Simulation summary

We ran r2SCAN+rVV10 on a NdB6(111) (Pm-3m)/CaSb2O6(11-20) (P-31m) stack and found that its minimum distance across the interface d_min is 1.39 Å and its interface dipole potential is -1.13 eV. We ran r2SCAN+rVV10 with HSE06 band edges on P6/mmm NbAu2(10-11) on R-3m B(11-20) (remark: this method failed a lab check: a barrier's change between two metals on one substrate) and found that its n-type SBH is 2.14 eV and its p-type SBH is -0.09 eV. When Ta0.8Zr0.2O2.4 on top of GaN is calculated with dielectric-dependent PBE0 (remark: a learned potential made the glass), the theoretical Eg (insulator) is 5.563 eV. We ran r2SCAN+rVV10 on P-3m1 SnS2(0001) on P42/nmc HfO2(101) and found that its work of separation (WoS) is 0.47 J m-2, its minimum distance across the interface d_min is 3.06 Å and its interface dipole potential is -0.71 eV. When a Bi2Ir2O7(100) (Fd-3m)/TiAlN2(001) (P4/mmm) [rock salt (100)] stack is calculated with r2SCAN+rVV10, the work of separation (WoS) is 3.09 J m-2, the minimum distance across the interface d_min is 1.71 Å and the work function of Bi2Ir2O7 minus that of TiAlN2 is 3.09 eV. We ran r2SCAN+rVV10 on a MgS(100) (Fm-3m)/BaWO4(001) (I4_1/a) stack and found that its work of separation (WoS) is 0.60 J m-2, its minimum distance across the interface d_min is 2.06 Å and its interface dipole potential is 0.84 eV. When YPO4(110) (I4_1/amd) with a Cu3Al(100) (Pmmn) overlayer is calculated with r2SCAN+rVV10 with HSE06 band edges (remark: this method failed a lab check: a barrier's change between two metals on one substrate), the n-type SBH is 3.05 eV and the p-type SBH is 4.82 eV. We ran r2SCAN+rVV10 with HSE06 band edges on AlSb(110) (F-43m) grown on InP(110) (F-43m) and found that its valence-band edge of AlSb above that of InP is 0.74 eV. When a HfN(100) (Fm-3m)/KAuO2(001) (Pmmm) stack is calculated with r2SCAN+rVV10, the minimum distance across the interface d_min is 3.12 Å and the interface dipole potential is 0.77 eV. We ran r2SCAN+rVV10 on a Zr5Si3(10-10) (P6_3/mcm)/Pt2Si(112) (I4/mmm) stack and found that its work of separation (WoS) is 3.89 J m-2, its minimum distance across the interface d_min is 2.39 Å and its work function of Zr5Si3 minus that of Pt2Si is -1.78 eV. We ran r2SCAN+rVV10 on the CdF2(111)/Ir(111) interface and found that its equilibrium interfacial distance d0 is 2.13 Å. We ran r2SCAN+rVV10 with HSE06 band edges on I4/mmm Bi2O2Te(103) on F-43m InP(110) and found that its valence-band edge of Bi2O2Te above that of InP is 0.40 eV. We ran r2SCAN+rVV10 on an InGaN2(100) (Pmc2_1) [wurtzite (11-20)]/ZnS(110) (F-43m) stack and found that its work of separation (WoS) is 0.83 J m-2, its minimum distance across the interface d_min is 1.93 Å and its interface dipole potential is -1.30 eV. When a MnIr(101) (P4/mmm)/CrB4(001) (Pnnm) stack is calculated with r2SCAN+rVV10, the work of separation (WoS) is 5.10 J m-2, the minimum distance across the interface d_min is 2.15 Å and the work function of MnIr minus that of CrB4 is 0.10 eV. When Hf0.7Al0.3O1.59N0.18 on top of SiGe is calculated with dielectric-dependent PBE0 (remark: a learned potential made the glass; this method failed its lab check), the theoretical Eg (insulator) is 5.465 eV. When the YSi(010)/Sn(100) interface is calculated with r2SCAN+rVV10, the equilibrium interfacial distance d0 is 2.53 Å. We ran r2SCAN+rVV10 on a Gd2Ti2O7(100) (Fd-3m)/BaBr2(100) (Pnma) stack and found that its work of separation (WoS) is 0.78 J m-2, its minimum distance across the interface d_min is 2.42 Å and its interface dipole potential is 0.04 eV. We ran dielectric-dependent PBE0 on Ta0.9Sc0.1O2.06N0.23 on top of GaN (remark: a learned potential made the glass) and found that its theoretical Eg (insulator) is 4.953 eV. When the LaScO3(100)/Os(0001) interface is calculated with r2SCAN+rVV10 with HSE06 band edges, the n-type SBH is 2.84 eV. We ran r²SCAN on HfSiO4 covered by largely disordered NbSc, with 4.5 O/nm² at the interface (remark: a learned potential made the glass; this method failed its lab check) and found that its EWF is 3.899 eV. We ran r2SCAN+rVV10 on a Ni2Si(001) (Pnma)/In2O3(110) (Ia-3) stack (remark: this method failed a lab check: work of separation) and found that its work of separation (WoS) is 2.93 J m-2. We ran r²SCAN on Au3Nb on amorphous HfO2 (remark: a learned potential made the glass) and found that its metal work function after separation from the dielectric is 4.677 eV and its work of separation W_sep without relaxation is 0.827 J m-2. We ran r²SCAN on SiO2 covered by AlOs (remark: a learned potential made the glass) and found that its EWF is 4.008 eV, its metal work function after separation from the dielectric is 4.170 eV and its work of separation W_sep without relaxation is 0.761 J m-2. When the BAs(110)–WSi2 interface is calculated with r2SCAN with HSE06 band edges (remark: this method failed a lab check: a barrier's change between two contacts on one III–V crystal; this method failed a lab check: a barrier's change between two nitrides or other such compounds on Si or Ge), the n-type SBH is 1.51 eV and the p-type SBH is 0.25 eV.